Calculated properties

When Co diffusion along the Σ5(210)[001] symmetric tilt GB in bcc Nb is calculated with RPBE (remark: the same calculation in r2SCAN missed its lab check), the activation energy including any defect formation (along [001]) is 1.16 eV. When anatase TiO$_2$ (101) (bulk I41/amd, free-standing slab, 6 cation layers) (adsorbate-free (2 × 1) surface unit cell) is calculated with one-shot HSE06 on r2SCAN+rVV10 orbitals and geometries (remark: this method missed its lab check; the k-mesh can miss a band edge), the ionisation energy (from the bulk band edge, mean of both faces) is 8.45 eV. When V_O near the a-HfO$_2$/a-InGaZnO$_4$ interface (6.3 Å into the amorphous InGaZnO4 from interface 1, total charge +2, reaction: H in the O vacancy + H on a nearby anion → the vacancy + H2) is calculated with HISS (remark: one path at one site in one model; the H2 is bound to the site; a doubtful saddle; no saddle lies above both ends; not checked against measurements), the forward barrier is 1.59 eV. We ran r2SCAN on r2SCAN+rVV10 geometries on intact adsorbed RuO4 on Si(111) with a full monolayer of H, one bound to each top Si atom (coverage 0.87 × 10¹⁴ cm⁻²) (remark: at best metastable, as a reacted form is lower; a bond of the surface opens) and found that its shift of the vacuum level by the adsorbate (relative to the adsorbate-free surface) is 0.48 eV.